| compound | case | method | remark | result |
|---|---|---|---|---|
| amorphous mixed oxide of indium, gallium and zinc in the atomic proportions 1:2:1 | Ga atom (bonded to 4 O; 3.27 Å from the defect) at interstitial H (charge +1; as a hydroxyl; nearest metals Zn at 2.3 Å, Ga at 2.5 Å, In at 2.7 Å, Zn at 2.8 Å and Ga at 3.0 Å) | r²SCAN | such values missed their lab check; a learned potential made the glass; includes a lasting rearrangement of the glass | ⁷¹Ga C_Q 16.1 MHz; EFG tensor asymmetry 0.83 |
| am-InGaZnO<sub>4</sub> | Ga atom (bonded to 4 O; 3.33 Å from the defect) at interstitial H (charge -1; as H on metal; nearest metals In at 1.9 Å, In at 2.0 Å, Zn at 3.3 Å, Zn at 3.3 Å and Ga at 3.3 Å) | HSE06 on r2SCAN geometries | such values missed their lab check; a learned potential made the glass; usually not the lowest form at this charge | ⁷¹Ga C_Q 22.2 MHz |
| amorphous mixed oxide of indium, gallium and zinc in the atomic proportions 3:1:1 | Ga atom (with a share of the trapped electrons; neighbours O at 1.87, 1.87 and 1.92 Å; nearest metal Zn at 2.33 Å; 3.32 Å from the defect) at interstitial H (charge -1; as a hydroxyl; nearest metals In at 2.6 Å, In at 2.6 Å, In at 3.2 Å, Ga at 3.3 Å and Zn at 3.7 Å) | LAK on r2SCAN geometries | such values missed their lab check; a learned potential made the glass; metals trap two of the electrons, and in HSE06 such forms are almost never as stable as charge +1 | ⁷¹Ga C_Q -26.5 MHz; EFG tensor asymmetry 0.41 |
| amorphous mixed oxide of indium, gallium and zinc in the atomic proportions 1:3:2 | Ga atom (bonded to 4 O; 3.82 Å from the defect) at an O vacancy holding two H (charge +2; as one H on metal and a hydroxyl; the missing O was bonded to 1 In, 1 Ga and 2 Zn; nearest metals Ga at 1.7 Å, Zn at 2.1 Å, Zn at 2.3 Å, In at 2.8 Å and Ga at 3.5 Å) | r²SCAN | such values missed their lab check; a learned potential made the glass | ⁷¹Ga C_Q 13.6 MHz; EFG tensor asymmetry 0.87 |
| am-Ga<sub>2</sub>O<sub>3</sub> | Ga atom (bonded to 4 O; 2.96 Å from the defect) at an O vacancy holding one H (charge +1; as H on metal; the missing O was bonded to 3 Ga; nearest metals Ga at 1.9 Å, Ga at 2.2 Å, Ga at 2.3 Å, Ga at 3.3 Å and Ga at 3.7 Å) | LAK on r2SCAN geometries | such values missed their lab check; a learned potential made the glass; the sign means little, as η is near 1 | ⁷¹Ga C_Q -17.3 MHz |
| amorphous mixed oxide of indium, gallium and zinc in the atomic proportions 4:2:3 | Ga atom (bonded to 4 O; 3.28 Å from the defect) at an O vacancy holding two H (charge 0; as two H on metals; the missing O was bonded to 3 In; nearest metals In at 1.9 Å, In at 2.2 Å, In at 2.3 Å, Zn at 2.9 Å and Zn at 3.2 Å) | LAK on r2SCAN geometries | such values missed their lab check; a learned potential made the glass; the sign means little, as η is near 1 | ⁷¹Ga C_Q -17.1 MHz |
| amorphous In-Ga-Zn oxide (In:Ga:Zn = 1:3:6) | Ga atom (bonded to 4 O; to 5 O without the defect; 3.79 Å from the defect) at an O vacancy (charge +2; the missing O was bonded to 1 Ga and 2 Zn; nearest metals Ga at 1.8 Å, Zn at 2.6 Å, Zn at 3.0 Å, Zn at 3.3 Å and Zn at 3.5 Å) | HSE06 on r2SCAN geometries | such values missed their lab check; a learned potential made the glass; includes a lasting rearrangement of the glass | ⁷¹Ga C_Q 17.9 MHz |
| non-crystalline Ga-Zn oxide of metal composition Ga:Zn = 2:1 | Ga atom (bonded to 4 O; 2.83 Å from the defect) at an O vacancy (charge +2; the missing O was bonded to 3 Ga; nearest metals Ga at 2.4 Å, Ga at 2.5 Å, Ga at 2.6 Å, Ga at 2.8 Å and Zn at 3.0 Å) | LAK on r2SCAN geometries | such values missed their lab check; a learned potential made the glass; includes a lasting rearrangement of the glass | ⁷¹Ga C_Q 20.6 MHz |
| amorphous mixed oxide of indium, gallium and zinc in the atomic proportions 1:1:4 | Ga atom (with a share of the trapped electrons; neighbours O at 1.89, 1.97 and 2.01 Å; nearest metal Zn at 2.45 Å; 1.55 Å from the defect) at an O vacancy (charge 0; the missing O was bonded to 1 Ga and 3 Zn; nearest metals Zn at 1.5 Å, Ga at 1.6 Å, Zn at 2.2 Å, Zn at 2.6 Å and Zn at 2.8 Å) | HSE06 on r2SCAN geometries | such values missed their lab check; a learned potential made the glass; includes a lasting rearrangement of the glass | ⁷¹Ga C_Q -34.8 MHz; EFG tensor asymmetry 0.49 |
| amorphous mixed oxide of indium, gallium and zinc in the atomic proportions 5:1:6 | Ga atom (bonded to 5 O; to 4 O without the defect; 2.53 Å from the defect) at interstitial H (charge -1; as a hydroxyl; nearest metals Zn at 2.4 Å, Ga at 2.5 Å, Zn at 2.6 Å, In at 2.8 Å and In at 3.0 Å) | LAK on r2SCAN geometries | such values missed their lab check; a learned potential made the glass; it may ionize in a larger cell; metals trap two of the electrons, and in HSE06 such forms are almost never as stable as charge +1 | ⁷¹Ga C_Q 18.5 MHz |
| amorphous mixed oxide of indium, gallium and zinc in the atomic proportions 2:1:1 | Ga atom (bonded to 4 O; 3.61 Å from the defect) at an O vacancy holding one H (charge -1; as H on metal; the missing O was bonded to 2 In and 2 Zn; nearest metals Zn at 1.5 Å, In at 2.1 Å, In at 2.2 Å, Zn at 2.4 Å and In at 3.4 Å) | HSE06 on r2SCAN geometries | such values missed their lab check; a learned potential made the glass; it may ionize in a larger cell; metals trap two of the electrons, and in HSE06 such forms are almost never as stable as charge +1 | ⁷¹Ga C_Q 17.1 MHz |
| amorphous mixed oxide of indium, gallium and zinc in the atomic proportions 2:2:1 | Ga atom (bonded to 4 O at 1.83 to 1.92 Å), non-defective cell, melt-quench realization 3 | r2SCAN with semicore states | such values missed their lab check; a learned potential made the glass | ⁷¹Ga C_Q 24.9 MHz |